| crystal | symmetry | system | theory | remark | result |
|---|---|---|---|---|---|
| CaCdO2 | Fd-3m | F on the O site | a hydrogen-like model (on r²SCAN+rVV10's band mass) | a hydrogen-like estimate | F's donor level below the conduction-band bottom, by HSE06 0.02 eV; defect's deepest level by HSE06, from the nearer band edge 0.02 eV |
| ordered Mg0.75Zn0.25O | Pm-3m | F on the O site | a hydrogen-like model (on r²SCAN's band mass) | a hydrogen-like estimate | F's donor level below the conduction-band bottom, by HSE06 0.03 eV; defect's deepest level by HSE06, from the nearer band edge 0.03 eV |
| Cd4Ta2O9 | P-3c1 | F on the O site | a hydrogen-like model (on r²SCAN's band mass) | a hydrogen-like estimate | F's donor level below the conduction-band bottom, by HSE06 0.02 eV; defect's deepest level by HSE06, from the nearer band edge 0.02 eV |
| cubic Sc2O3 | - | F on the O site | the study of a defect in HSE06 (with r²SCAN's lattice and size correction) | - | F's donor level below the conduction-band bottom, by HSE06 0.36 eV; defect's acceptor level by HSE06, above the valence-band top 5.54 eV; defect's deepest level by HSE06, from the nearer band edge 0.36 eV |
| scheelite-type SrMoO4 | I41/a | F on O's site | the study of a defect in HSE06 (with r²SCAN's lattice and size correction) | - | F's donor level below the conduction-band bottom, by HSE06 1.73 eV; defect's deepest level by HSE06, from the nearer band edge 1.73 eV |
| InSCl | R3m | F on the S site | the study of a defect in HSE06 (with r²SCAN+rVV10's lattice and size correction) | - | F's donor level below the conduction-band bottom, by HSE06 0.76 eV; defect's acceptor level by HSE06, above the valence-band top 2.72 eV; defect's deepest level by HSE06, from the nearer band edge 0.76 eV |
| CdSiN2 | Pna2_1 | F on the N site | the study of a defect in HSE06 (with r²SCAN+rVV10's lattice and size correction) | - | F's donor level below the conduction-band bottom, by HSE06 0.39 eV; defect's deepest level by HSE06, from the nearer band edge 0.46 eV |